β-Si3N4(0001) with 6.0 NH2/nm² and 6.0 NH/nm², band of the antisymmetric Si-N stretch of NH bonded to two Si (one mode per cell) at the reacting site after the step N-H* + MoCl5 → N-MoCl4* + HCl, 1.5 nm² cell
functional: r2SCAN+rVV10
remark: other bonds also changed, which the equation doesn't show; the product may have lower forms; less sure, as it couples to atoms that were held
fraction of the band's vibrational character from the assigned motion: 74 %

α-cristobalite SiO2(101) with 4.9 single silanols per nm², band of the rock of CH3 bonded to Si (mixed with the antisymmetric Si-C stretch of CH3 bonded to Si; the 2nd highest in wavenumber of 3 such; 2 modes per cell) at the reacting site before the step O-SiMe3* + InMe3 → O-InMe2* + SiMe4 (earlier: SiMe3(NMe2) binds at O-H and loses NMe2 as HNMe2), 1.6 nm² cell
functional: r2SCAN+rVV10
fraction of the band's vibrational character from the assigned motion: 58 %

bare Ir(111) surface, band of the bend of CH bonded to two C and Ir (mixed with the skeletal bend at CH bonded to two C and Ir; the 6th highest in wavenumber of 6 such; one mode per cell) at the reacting site after the step Pt(MeCp)Me3 → Pt(MeCp)Me2* + Me*, 1.0 nm² cell
functional: r2SCAN+rVV10
remark: other bonds also changed, which the equation doesn't show; the product may have lower forms
fraction of the band's vibrational character from the assigned motion: 42 %

bare Rh(111), band of the bend of CH bonded to two C and Rh (mixed with the C-C stretch of CH bonded to two C and Rh; the highest in wavenumber of 6 such; 2 modes per cell) at the reacting site before the step C5H5* + H* → CpH (earlier: CpH dissociates at a bond to H), 1.0 nm² cell
functional: r2SCAN+rVV10
fraction of the band's vibrational character from the assigned motion: 63 %